{"compound": "Cs1 Mg1 Sm1 Te3", "space_group": "Cmcm", "method": "r²SCAN+rVV10 shifted to the HSE06 gap", "remark": "4f levels left out", "computed E_onset − E_g [eV]": 0.14, "direct-transition absorption onset at α = 10 × 10⁴ cm⁻¹ [eV]": 2.88, "absorption coefficient at 589 nm from direct transitions [per μm]": 0.00, "ideal solar cell efficiency for a 0.5 μm thick absorber with direct absorption only [%]": 12.8}
{"compound": "O12 P3 Ti1 W1 Zn1", "space_group": "R3c", "method": "r²SCAN+U shifted to the HSE06 gap", "computed E_onset − E_g [eV]": 0.06, "direct-transition absorption onset at α = 10 × 10⁴ cm⁻¹ [eV]": 1.25, "absorption coefficient at 589 nm from direct transitions [per μm]": 0.0089, "ideal solar cell efficiency for a 0.5 μm thick absorber with direct absorption only [%]": 8.4}
{"compound": "Cd1 Cl6 K1 Ni1", "space_group": "C2", "method": "r²SCAN+U+rVV10 shifted to the HSE06 gap", "computed E_onset − E_g [eV]": 0.00, "direct-transition absorption onset at α = 10 × 10⁴ cm⁻¹ [eV]": 1.68, "absorption coefficient at 589 nm from direct transitions [per μm]": 11, "ideal solar cell efficiency for a 0.5 μm thick absorber with direct absorption only [%]": 31.3}
{"compound": "Au1 K1 P1 S2 Se1", "space_group": "C2/m", "method": "r²SCAN+rVV10 shifted to the HSE06 gap", "computed E_onset − E_g [eV]": 0.13, "direct-transition absorption onset at α = 10 × 10⁴ cm⁻¹ [eV]": 3.26, "absorption coefficient at 589 nm from direct transitions [per μm]": 0.00, "ideal solar cell efficiency for a 0.5 μm thick absorber with direct absorption only [%]": 14.2}
{"compound": "NbVIr2Sn2", "space_group": "Pm", "method": "r²SCAN shifted to the HSE06 gap", "computed E_onset − E_g [eV]": 0.61, "direct-transition absorption onset at α = 10 × 10⁴ cm⁻¹ [eV]": 1.97, "absorption coefficient at 589 nm from direct transitions [per μm]": 37, "ideal solar cell efficiency for a 0.5 μm thick absorber with direct absorption only [%]": 17.6}
{"compound": "Cu2 Pu1 Ra2 Se5", "space_group": "C2/m", "method": "r²SCAN+rVV10 shifted to the HSE06 gap", "computed E_onset − E_g [eV]": 0.13, "direct-transition absorption onset at α = 10 × 10⁴ cm⁻¹ [eV]": 0.80, "absorption coefficient at 589 nm from direct transitions [per μm]": 7.8, "ideal solar cell efficiency for a 0.5 μm thick absorber with direct absorption only [%]": 2.6}
{"compound": "Ac1 H4 Ir1", "space_group": "C2/c", "method": "r²SCAN shifted to the HSE06 gap + SOC", "computed E_onset − E_g [eV]": 0.00, "direct-transition absorption onset at α = 10 × 10⁴ cm⁻¹ [eV]": 2.37, "ideal solar cell efficiency for a 0.5 μm thick absorber with direct absorption only [%]": 22.4}
{"compound": "N1 Nb1 O1", "space_group": "P2_1/m", "method": "r²SCAN shifted to the HSE06 gap", "computed E_onset − E_g [eV]": 0.25, "direct-transition absorption onset at α = 10 × 10⁴ cm⁻¹ [eV]": 3.24, "absorption coefficient at 589 nm from direct transitions [per μm]": 0.00, "ideal solar cell efficiency for a 0.5 μm thick absorber with direct absorption only [%]": 7.7}
{"compound": "LiAg2PaS4", "space_group": "P2/m", "method": "r²SCAN shifted to the HSE06 gap", "computed E_onset − E_g [eV]": 0.29, "direct-transition absorption onset at α = 10 × 10⁴ cm⁻¹ [eV]": 2.26, "absorption coefficient at 589 nm from direct transitions [per μm]": 7.0, "ideal solar cell efficiency for a 0.5 μm thick absorber with direct absorption only [%]": 24.3}
{"compound": "Cd1 O1", "space_group": "I4/m", "method": "r²SCAN shifted to the HSE06 gap", "computed E_onset − E_g [eV]": 0.04, "direct-transition absorption onset at α = 10 × 10⁴ cm⁻¹ [eV]": 2.24, "absorption coefficient at 589 nm from direct transitions [per μm]": 8.5, "ideal solar cell efficiency for a 0.5 μm thick absorber with direct absorption only [%]": 28.5}
{"compound": "BaSrMgAs2", "space_group": "Cmc21", "method": "r²SCAN+rVV10 shifted to the HSE06 gap", "computed E_onset − E_g [eV]": 0.32, "direct-transition absorption onset at α = 10 × 10⁴ cm⁻¹ [eV]": 2.47, "absorption coefficient at 589 nm from direct transitions [per μm]": 3.0, "ideal solar cell efficiency for a 0.5 μm thick absorber with direct absorption only [%]": 21.2}
{"compound": "Mg1 Nb2 Rh3 Sb3", "space_group": "Cc", "method": "r²SCAN shifted to the HSE06 gap", "computed E_onset − E_g [eV]": 0.39, "direct-transition absorption onset at α = 10 × 10⁴ cm⁻¹ [eV]": 2.10, "absorption coefficient at 589 nm from direct transitions [per μm]": 10, "ideal solar cell efficiency for a 0.5 μm thick absorber with direct absorption only [%]": 22.3}
{"compound": "IrAsS", "space_group": "Pmn21", "method": "r²SCAN shifted to the HSE06 gap", "computed E_onset − E_g [eV]": 0.60, "direct-transition absorption onset at α = 10 × 10⁴ cm⁻¹ [eV]": 2.72, "absorption coefficient at 589 nm from direct transitions [per μm]": 0.00, "ideal solar cell efficiency for a 0.5 μm thick absorber with direct absorption only [%]": 10.8}
{"compound": "BaV6O11", "space_group": "Cmcm", "method": "r²SCAN+U shifted to the HSE06 gap", "computed E_onset − E_g [eV]": 0.07, "direct-transition absorption onset at α = 10 × 10⁴ cm⁻¹ [eV]": 1.60, "absorption coefficient at 589 nm from direct transitions [per μm]": 45, "ideal solar cell efficiency for a 0.5 μm thick absorber with direct absorption only [%]": 30.8}
{"compound": "C6H6Br2", "space_group": "P3_221", "method": "r²SCAN+rVV10 shifted to the HSE06 gap", "computed E_onset − E_g [eV]": 0.07, "direct-transition absorption onset at α = 10 × 10⁴ cm⁻¹ [eV]": 3.04, "absorption coefficient at 589 nm from direct transitions [per μm]": 0.00, "ideal solar cell efficiency for a 0.5 μm thick absorber with direct absorption only [%]": 4.2}
{"compound": "Cd1 F1 H1", "space_group": "Fmmm", "method": "r²SCAN+rVV10 shifted to the HSE06 gap", "computed E_onset − E_g [eV]": 0.00, "direct-transition absorption onset at α = 10 × 10⁴ cm⁻¹ [eV]": 2.94, "absorption coefficient at 589 nm from direct transitions [per μm]": 5.4, "ideal solar cell efficiency for a 0.5 μm thick absorber with direct absorption only [%]": 30.8}
{"compound": "Cl8 Cu1 Mn2 Pb1", "space_group": "Cmmm", "method": "r²SCAN+U+rVV10 shifted to the HSE06 gap", "computed E_onset − E_g [eV]": 0.04, "direct-transition absorption onset at α = 10 × 10⁴ cm⁻¹ [eV]": 2.13, "absorption coefficient at 589 nm from direct transitions [per μm]": 8.4, "ideal solar cell efficiency for a 0.5 μm thick absorber with direct absorption only [%]": 27.3}
{"compound": "Cd4 Cr1 O8 Pa1", "space_group": "R3m", "method": "r²SCAN+U shifted to the HSE06 gap", "computed E_onset − E_g [eV]": 0.08, "direct-transition absorption onset at α = 10 × 10⁴ cm⁻¹ [eV]": 2.93, "absorption coefficient at 589 nm from direct transitions [per μm]": 0.00, "ideal solar cell efficiency for a 0.5 μm thick absorber with direct absorption only [%]": 14.0}
{"compound": "Ag1 Ge2 O7 Zr1", "space_group": "C2", "method": "r²SCAN shifted to the HSE06 gap", "computed E_onset − E_g [eV]": 0.15, "direct-transition absorption onset at α = 10 × 10⁴ cm⁻¹ [eV]": 2.21, "absorption coefficient at 589 nm from direct transitions [per μm]": 0.00, "ideal solar cell efficiency for a 0.5 μm thick absorber with direct absorption only [%]": 16.7}
{"compound": "Ba1 Cs1 S4 V1", "space_group": "P2_1/m", "method": "r²SCAN+rVV10 shifted to the HSE06 gap", "computed E_onset − E_g [eV]": 0.15, "direct-transition absorption onset at α = 10 × 10⁴ cm⁻¹ [eV]": 2.95, "absorption coefficient at 589 nm from direct transitions [per μm]": 0.00, "ideal solar cell efficiency for a 0.5 μm thick absorber with direct absorption only [%]": 9.3}
{"compound": "LiNd5S8", "space_group": "I-4", "method": "r²SCAN shifted to the HSE06 gap", "remark": "4f levels left out", "computed E_onset − E_g [eV]": 0.29, "direct-transition absorption onset at α = 10 × 10⁴ cm⁻¹ [eV]": 3.41, "absorption coefficient at 589 nm from direct transitions [per μm]": 0.00, "ideal solar cell efficiency for a 0.5 μm thick absorber with direct absorption only [%]": 5.6}
{"compound": "In1 K1 Rb2 Sb2", "space_group": "Ibam", "method": "r²SCAN+rVV10 shifted to the HSE06 gap", "computed E_onset − E_g [eV]": 0.12, "direct-transition absorption onset at α = 10 × 10⁴ cm⁻¹ [eV]": 1.81, "absorption coefficient at 589 nm from direct transitions [per μm]": 12, "ideal solar cell efficiency for a 0.5 μm thick absorber with direct absorption only [%]": 29.7}
{"compound": "Ba2 Cd2 Sb4 Th1", "space_group": "C2/m", "method": "r²SCAN shifted to the HSE06 gap + SOC", "computed E_onset − E_g [eV]": 0.25, "direct-transition absorption onset at α = 10 × 10⁴ cm⁻¹ [eV]": 1.42, "absorption coefficient at 589 nm from direct transitions [per μm]": 28, "ideal solar cell efficiency for a 0.5 μm thick absorber with direct absorption only [%]": 2.2}
{"compound": "Na2 O6 Pu1 Tl3", "space_group": "C2/m", "method": "r²SCAN shifted to the HSE06 gap", "computed E_onset − E_g [eV]": 0.46, "direct-transition absorption onset at α = 10 × 10⁴ cm⁻¹ [eV]": 2.76, "absorption coefficient at 589 nm from direct transitions [per μm]": 0.099, "ideal solar cell efficiency for a 0.5 μm thick absorber with direct absorption only [%]": 12.9}